| formula | symmetry | system | theory | result |
|---|---|---|---|---|
| trigonal SrAl₂H₂ | P-3m1, trigonal | (11-20) surface plane, 6.8 Å slab | DFT (r2SCAN) | electron work function 3.68 eV |
| monoclinic PoHgSe₂ | C2/m, monoclinic | 2D slab, layer count 3 | r2SCAN+D3(BJ) | average electron effective mass 0.33 m_0 |
| tetragonal Y₃Sc₄N₇ | I4mm, tetragonal | - | DFT (r2SCAN) | a-axis lattice constant 3.325 angstrom; unit-cell edge length c 32.66 angstrom |
| tetragonal Sc₂TiMnSi₂ | P-4m2, tetragonal | chromium atom occupying a manganese lattice site (Cr_Mn), substitution level 1/4 | PBEsol+DMFT | largest local d moment surviving at long times in the paramagnet 1.661 Bohr magnetons; maximum equal-time d-shell moment 2.556 Bohr magnetons |